First-principles data

V_O with added S near the a-HfO<sub>2</sub>/a-InGa<sub>3</sub>Zn<sub>2</sub>O<sub>8</sub> interface (a-HfO<sub>2</sub> side of interface 1, d = 0.2 Å) was studied in HISS (remark: one site in one model; shallow levels aren't counted; the passivant doesn't stay bonded at the defect; the defect moves or rebonds away from this site; includes a wider rearrangement of the stack; a more oxidized form may be more stable), where its stable charge state q at E<sub>F</sub> = E<sub>V</sub> (amorphous InGa<sub>3</sub>Zn<sub>2</sub>O<sub>8</sub>) equals 6 e.

Within HISS, Zn_Al point defect close to the interface of amorphous Al<sub>2</sub>O<sub>3</sub> on amorphous InGa<sub>3</sub>Zn<sub>2</sub>O<sub>8</sub> (0.2 Å from interface 1 in a-InGa<sub>3</sub>Zn<sub>2</sub>O<sub>8</sub>, coordinated by 5 O) (remark: one site in one model; shallow levels aren't counted) is found to have a stable charge state q at E<sub>F</sub> = E<sub>V</sub> (amorphous InGa<sub>3</sub>Zn<sub>2</sub>O<sub>8</sub>) of 1 e and a stable charge state at the CBM of amorphous InGa<sub>3</sub>Zn<sub>2</sub>O<sub>8</sub> of -1 e.